a shorted capacitor of wurtzite AlN (0001) between O-ended RuO2(101) electrodes, 8 cation planes thick, rutile RuO2 strained to fit the film, single domain, polarized from bottom to top, with one N moved from the film's outermost layer into the electrode at the top interface, one per 50 Å², neutral cell, planes counted from the interface that the polarization points away from; r2SCAN+rVV10 (remark: not checked against measurements; an electrode reconstructed); change in band position relative to the Fermi level in cation plane 1 on introducing the defect -0.04 eV; change in band position relative to the Fermi level in cation plane 2 on introducing the defect -0.09 eV; change in band position relative to the Fermi level in cation plane 3 on introducing the defect -0.15 eV; change in band position relative to the Fermi level in cation plane 4 on introducing the defect -0.21 eV; change in band position relative to the Fermi level in cation plane 5 on introducing the defect -0.26 eV; change in band position relative to the Fermi level in cation plane 6 on introducing the defect -0.33 eV